Computed values

InAs (space group F-43m), Ge on As's site at the coherent twin boundary on (111), a rotation twin, charge -1 by PBEsol on r2SCAN geometries (remark: not checked against measurements) -> dopant segregation energy at the site closest to the fault plane, taken from the side of the polar fault with the lower dopant energy, negative values meaning segregation is favored 0.021 eV, dopant segregation energy at the most favorable site near the fault, taken from the side of the polar fault with the lower dopant energy, negative values meaning segregation is favored 0.008 eV
dissociative electron attachment to gas-phase WClBr yielding Cl⁻ and WBr by ωB97M-V//ωB97X-D3(BJ) (remark: not checked against measurements; a ground state's spin is unsure) -> thermochemical reaction threshold ΔE(0 K) 0.96 eV
SiMe3F adsorbed on Ir(111), with a quarter layer of O in fcc hollows (2×2), intact molecule, surface coverage 0.98 nm^-2 by r2SCAN+rVV10 -> net Bader charge of the adsorbate 0.03 e, work function change upon adsorption -1.00 eV
MoI on Mo(110) with 10.7 preadsorbed N atoms per nm², supercell area of 1.12 nm² by rev-vdW-DF2 (remark: this method missed its lab check on clean surfaces; the layer rearranges into a lower form than its reference) -> energy of formation from Mo(s), HI(g) and H<sub>2</sub>(g) -2.28 eV
amorphous In-Ga-Zn oxide (In:Ga:Zn = 4:2:3), O atom (bonded to 3 In and 1 Ga; 3.94 Å from the defect) (the higher in coupling of 2 such) at an O vacancy holding two H (charge +2; as one H on metal and a hydroxyl; the missing O was bonded to 4 In; nearest metals In at 2.1 Å, In at 2.3 Å, In at 2.6 Å, In at 2.6 Å and In at 3.3 Å) by LAK on r2SCAN geometries (remark: such values missed their lab check; a learned potential made the glass) -> oxygen-17 quadrupolar coupling C_Q 1.58 MHz
bare Ru(0001), reaction Et* → CH2=CH2* + H* (ligand's decomposition on a metal; following C2H6 → Et* + H), 1.01 nm² cell by transition-state theory on rev-vdW-DF2//r2SCAN+rVV10 -> log10 of the rate coefficient for crossing the barrier, in s⁻¹, at 100 °C 11.3, log10 of the rate coefficient for crossing the barrier, in s⁻¹, at 200 °C 11.6, log10 of the rate coefficient for crossing the barrier, in s⁻¹, at 300 °C 11.8, log10 of the rate coefficient for crossing the barrier, in s⁻¹, at 400 °C 12.0
alpha-ThSi2-type lanthanum digermanide, crystal structure from r2SCAN by r2SCAN + Boltzmann transport with a constant mean free path (remark: this method missed its lab check) -> effective carrier density derived from the magnitude of the averaged Hall coefficient at 295 K 1.04 ×10²² cm⁻³, Hall mobility per nm of mean free path at 295 K 3.15 cm²/Vs
tetragonal ditantalum silicide (space group I4/mcm) by r2SCAN + Boltzmann transport (remark: this method missed its lab check) -> electron mean free path in the a direction at 295 K, as the ρλ product over the electron-phonon resistivity 4.22 nm, phonon-limited electron mean free path at 295 K along the c axis, calculated as ρλ divided by the phonon-limited resistivity 5.11 nm, a-axis electron mean free path at 295 K (current-weighted average) 4.75 nm, λ<sub>e</sub> along c (current-weighted, T = 295 K) 5.81 nm
amorphous form of InGaZnO<sub>4</sub>, O atom (bonded to 1 Ga and 2 Zn; 3.40 Å from the defect) at an O vacancy holding one H (charge +1; as H on metal; the missing O was bonded to 1 Ga and 2 Zn; nearest metals Zn at 1.8 Å, Zn at 2.6 Å, Ga at 3.5 Å, Zn at 3.6 Å and Zn at 3.6 Å) by HSE06 on r2SCAN geometries (remark: such values missed their lab check; a learned potential made the glass; includes a lasting rearrangement of the glass) -> oxygen-17 quadrupolar coupling C_Q 4.44 MHz
orthorhombic titanium disilicide (space group Fddd), fluorine on the silicon sublattice at the (001) stacking fault, displacement vector 1/4[110], lattice parameters b < a < c by PBEsol on r2SCAN geometries (remark: not checked against measurements; a lower structure may be missing) -> segregation energy at the site closest to the fault plane (negative = bound) -0.218 eV
the reaction Al(CH3)3* → Al(CH3)2* + CH3* on Al/Sc-terminated Al3Sc(111) by RPBE//rev-vdW-DF2 -> intrinsic activation energy of the surface step, from the adsorbed reactant 0.30 eV, E<sub>a</sub>,app (from the gas-phase reactant) 0.10 eV
monoclinic P21/c Hf<sub>0.5</sub>Zr<sub>0.5</sub>O<sub>2</sub> with 18.8% cation-site Bi doping and 4.69% of O sites vacant for charge compensation, fully relaxed, single Hf<sub>13</sub>Zr<sub>13</sub>Bi<sub>6</sub>O<sub>61</sub> SQS by DFT (LDA) -> tr(ε^S)/3 (static, relative) 20.9, minimum principal static dielectric constant (clamped, constant strain) 18.6, intermediate principal static dielectric constant (strain-clamped) 21.0, largest principal static ε<sub>r</sub> at constant strain 23.2
bare rutile TiO2(110), O atom (in ClMoO2; bonded to Mo) of the adsorbed product of the step MoO2Cl2 → MoO2Cl* + Cl*, coverage 0.87 per nm² by r2SCAN on r2SCAN+rVV10 geometries (remark: the product may have lower forms) -> O Bader charge (ground state) -0.72 e, final-state Bader charge of O, including the core-hole charge -0.47 e, core-hole-induced increase in the adsorbate's Bader electron count (overestimates CT) 0.48
otherwise H-saturated Si(001)(2×1) containing rebonded SB steps, reaction CH3* + H* → CH4(g) (recombinative desorption) at two neighbouring rebonded atoms at a step's foot (Si-CH3 and Si-H), 4.73 nm² supercell by transition-state theory on HSE06-D3(BJ)//r2SCAN+rVV10 with a ωB97M-V cluster correction (remark: r2SCAN+rVV10 missed its lab check on barriers; a state with two lone dangling bonds may have a lower, spin-polarized form) -> log10 of the rate coefficient for crossing the barrier, in s⁻¹, at 400 °C -11.4, log10 of the rate coefficient for crossing the barrier, in s⁻¹, at 600 °C -5.7, log10 of the rate coefficient for crossing the barrier, in s⁻¹, at 800 °C -2.2, log10 of the rate coefficient for crossing the barrier, in s⁻¹, at 1000 °C 0.3
non-crystalline In–Ga–Zn oxide with [In]:[Ga]:[Zn] = 2:1:3, Ga atom (bonded to 5 O; 2.48 Å from the defect) at interstitial H (charge +1; as a hydroxyl; nearest metals Zn at 2.3 Å, Zn at 2.4 Å, Ga at 2.5 Å, In at 2.9 Å and In at 2.9 Å) by LAK on r2SCAN geometries (remark: such values missed their lab check; a learned potential made the glass; the sign means little, as η is near 1) -> NQCC C_Q for Ga-71 24.9 MHz
wurtzite AlN (space group P63mc), Ru on Al's site, net spin 0 μB at charge +1 and 1 μB at charge 0 by DD-r2SCAN (remark: such values missed their lab check) -> emission FWHM at 0 K for electron capture in charge state +1 0.59 eV, full width at half maximum of the emission band at 0 K for hole capture at charge 0 0.57 eV